Computed values

HSE06-D3(BJ)//r2SCAN+rVV10 run on amorphous SiO₂ surface with 4.1 OH nm⁻², etch step (*O)3Si(OH) + HCl(g) → (*O)3SiCl + H2O(g) (HCl replacing OH), at a site where one Si atom starts bonded to O at 1.60, O at 1.63, O at 1.64, O at 1.64 Å, 1.45 nm² cell (remark: r2SCAN+rVV10 missed its lab check on barriers; one patch of a glass that a learned potential made; one site of one small amorphous model; the surface is metastable, as it has a lower form) finished: activation energy from the adsorbed state = 1.11 eV, TS energy relative to separated reactants = 0.75 eV, Ea,rev (from the adsorbed products) = 0.65 eV
HSE06-D3(BJ)//r2SCAN+rVV10 run on otherwise H-terminated Si(001)-(2×1) with rebonded SB steps, reaction Si3H8(g) → Si2H5* + SiH3* (dissociative adsorption) at the two atoms of the upper terrace's last dimer (bare Si and bare Si), 4.73 nm² cell (remark: r2SCAN+rVV10 missed its lab check on barriers) finished: activation energy from the adsorbed state = 0.55 eV, transition state energy with respect to the isolated reactants = -0.14 eV, reverse reaction barrier = 2.71 eV, overall energy barrier (largest rise from any state to a later one) = 0.55 eV